Computed values

At the HSE06 level, LiCoO2 (space group Pmmn) shows a computed minimum direct band gap of 2.94 eV.
At the HSE06 level, Li2PO2N (space group Cmc21) shows a computed minimum direct band gap of 7.60 eV.
At the HSE06 level, rock salt CaTe (space group Fm-3m) shows a computed minimum direct band gap of 3.53 eV, a D_calc of 4.29 g/cm3 and an E_hull (compound itself excluded from the hull) of -953 meV atom⁻¹. In the lab, CaTe (Fm-3m) shows a density of 4.33 g/cm³ (B1).
According to HSE06, K2TeI6 (space group P42/m) has a computed minimum direct band gap of 2.63 eV.
At the HSE06 level, Ag3NbO4 (space group P2/c) shows a computed minimum direct band gap of 2.23 eV.
At the HSE06 level, Sc2GeF8 (space group P4/nmm) shows a computed minimum direct band gap of 6.03 eV.
According to r²SCAN, HfPtSn (space group F-43m) has a computed minimum direct band gap of 2.18 eV.
According to HSE06, the rubidium sodium oxide Rb3NaO (space group P63/mmc) has a computed minimum direct band gap of 0.84 eV.